Calculated properties

| Compound | Symmetry | Case | observed | Theory | Remark | Result |
|---|---|---|---|---|---|---|
| Zr3Se4 | No. 12 | - | - | DFT (r2SCAN) | - | DOS near EF (about ±0.2 eV) 0.533 states/eV per atom |
| In2Ga6AsPBi6 | No. 44 | - | - | PET-OMat-S (machine-learned potential) | - | cell volume per atom 32.2 Å^3/atom |
| triiron aluminide (Fe3Al) | No. 63 | - | Fe3Al (D03, Fm-3m): ordered moment = 2.14 μB (for Fe, the other Fe site, not Fe1) | DFT-PBEsol | - | DOS near EF (about ±0.4 eV) 0.893 states/eV per atom; spin polarisation in the vicinity of the Fermi level -12.33 %; maximum spin magnetic moment on a single atom 2.139 μ_B |
| VW2Ge3Si3 | No. 107 | (110) face, 6.8 Å film | - | DFT (r2SCAN) | - | DOS near EF (about ±0.2 eV) 0.770 states/eV per atom |
| Mg11YCu | C2/m | Li substituting for Mg (next to 1 Cu, 9 Mg and 2 Y), 2.27% Li | - | r2SCAN+D3(BJ)-ATM | doubtful | DOS near EF (about ±0.4 eV) 0.463 states/eV per atom |
| calcium hydride iodide (CaHI) | - | Sr replacing Ca (Sr_Ca) in a sheet, 12.5% Sr | - | hybrid DFT (HSE06) | - | conduction band minimum below the vacuum level 2.35 eV |
| GaSb | Fm-3m | - | - | DFT (r2SCAN) | - | DOS near EF (about ±0.4 eV) 0.517 states/eV per atom |
| VCrFeSi | No. 216 | - | - | r2SCAN+SOC | doubtful | calculated energy gap 0.00 eV |
| Zr3AlC | No. 63 | - | - | HSE12s | - | DOS near EF (about ±0.4 eV) 0.524 states/eV per atom |
| SrCu2O3 | No. 59 | - | - | vdW-DF2 | - | R(589 nm) 17.07 %; real refractive index (589 nm) 1.762; optical constant k at λ = 589 nm 0.933; real refractive index (193 nm) 1.475; optical constant k at λ = 193 nm 0.947 |
| La2AlSi | P21/m | (100) surface, 17.5 Å film | - | DFT-PBEsol | - | surface formation energy 1.14 J m-2 |
| Sn3GeSi2N8 | R3m | P substituting for N (next to 2 Si and 2 Sn), 1 in 16 | - | hybrid DFT (HSE06) | - | substitutional energy 2.59 eV |
| Nb2Fe | No. 140 | - | - | DFT-PBEsol | - | calculated energy gap 0.00 eV |
| TaTe4I | No. 2 | - | - | r2SCAN+D3(BJ) | - | lattice parameter along the a axis 6.722 Å; b 7.936 Å; c-axis lattice parameter 8.536 Å |
| Lu8CNO6 | No. 225 | - | - | DFT-PBEsol | - | DOS near EF (about ±0.4 eV) 0.263 states/eV per atom; Hill shear modulus 114.3 GPa; VRH Young's modulus 279.0 GPa; highest Γ-point phonon frequency of the simulation cell 546.7 1/cm; mixing energy relative to Lu4NO3 and Lu4CO3 in the Pm-3m structure -3.441 meV atom⁻¹; ν_VRH 0.220 |
| HgZn3S3Te | No. 156 | (11-20) face, 6.0 Å film | - | DFT (LDA) | - | conduction band minimum below the vacuum level 4.11 eV |
| Cs2NaTlF6 | Fm-3m | Si substituting for Tl, 1 in 4 | - | DFT (LDA) | doubtful: it includes the strain energy of another functional's geometry | substitutional energy -5.72 eV |
| WMoSe2Te2 | Cm | - | - | DFT (LDA) | - | calculated energy gap 0.87 eV |
| MoWS2Se2 | P2/m | - | - | HSE06+D3 | - | avg. distance from W to its 6 NNs 2.448 Å; avg. distance from Mo to its 6 NNs 2.447 Å |
| Ta3WMo4Ru4Pt4 | Immm | - | - | SevenNet-0 (machine-learned potential) | - | Hill shear modulus 49.71 GPa; VRH Young's modulus 140.2 GPa; highest Γ-point phonon frequency of the simulation cell 178.8 1/cm; mixing energy relative to WMoRuPt and TaMoRuPt in the Pmmm structure 4.099 meV atom⁻¹; ν_VRH 0.410; longitudinal wave velocity of the polycrystalline aggregate 4.636 km/s |
| MgAu2AgAl2 | No. 164 | (10-10) face, 15.5 Å film | - | BLYP | doubtful: it includes the strain energy of another functional's geometry | surface formation energy 0.62 J m-2 |
| Hf2Zr3Se7Te3 | No. 1 | P replacing Se (P_Se) (site 4 of 7), 1 in 14 | - | GAM | - | DOS near EF (about ±0.4 eV) 0.177 states/eV per atom |
| Zr6N2O | No. 58 | (001) face, 19.5 Å film | - | DFT (r2SCAN) | - | surface formation energy 2.23 J m-2 |
| IrSbTe | No. 198 | (001) face, 6.4 Å film | - | DFT-PBEsol | - | surface formation energy 1.09 J m-2 |